DFT results

compound & space group & functional & result \\
\hline
Ni11Sb & P-3m1 & DFT (r2SCAN) & net spin moment 0.56 μB per atom \\
CrO(PO$_4$) & Ama2 & r2SCAN+U & maximum local moment m$_{max}$ 0.80 Bohr magnetons; magnetization 0.00 T; energetic preference for ferromagnetism over the lowest-lying alternative ordering -11 meV per magnetic atom \\
ZrWO$_4$ & Cmcm & DFT (r2SCAN) & average volume per atom 12.3 A^3/atom \\
Ti2Nb3Te4 & C2/m & DFT (r2SCAN) & heat of formation -0.62 eV/atom \\
Y$_6$O$_8$(O$_2$) & C2/m & DFT (r2SCAN) & mass density 5.36 g/cm^3; decomposition energy (negative if stable) 31 meV/atom; atomization energy per atom 6.92 eV/atom \\
Ag$_2$NiCl$_6$ & C2/m & r2SCAN+U & mass density 3.72 g/cm^3; decomposition energy (negative if stable) 30 meV/atom \\
SrCoSb$_2$S$_5$ & I4/mcm & DFT (r2SCAN) & mass density 4.34 g/cm^3; decomposition energy (negative if stable) 175 meV/atom; atomization energy per atom 3.62 eV/atom \\
Ta$_7$Si & C2/m & DFT (r2SCAN) & heat of formation -0.22 eV/atom \\
Fe$_3$Si(321) slab & Pm$\bar{3}$n & DFT (r2SCAN) & γ$_{surf}$ 2.25 J m-2 \\
CrMoO5 & P-1 & r2SCAN+U & net spin moment 0.00 μB per atom \\
K$_2$Ba$_6$Cr$_2$ZrTiRu$_4$O$_{24}$ & C2/m & DFT (r2SCAN) & average volume per atom 12.7 A^3/atom \\
K$_2$SiC$_{23}$N(PF$_6$)F$_6$(001) slab & P1 & r2SCAN+rVV10 & γ$_{surf}$ 0.25 J m-2 \\
Co$_2$Sn$_2$Ge & Fmmm & DFT (r2SCAN) & net spin moment 0.00 μB per atom \\
Cu$_3$SiO$_4$ & I$\bar{4}$2m & r2SCAN+U & mass density 5.30 g/cm^3; decomposition energy (negative if stable) 104 meV/atom \\
HfNb$_2$O$_7$ & Pnna & r2SCAN+rVV10 & theoretical bandgap energy 2.99 eV \\
Ba$_3$V$_4$Ag$_3$ & R3m & DFT (r2SCAN) & mass density 5.47 g/cm^3; decomposition energy (negative if stable) 484 meV/atom; atomization energy per atom 3.02 eV/atom; total density of states (TDOS) at E$_F$ 0.73 per eV per atom \\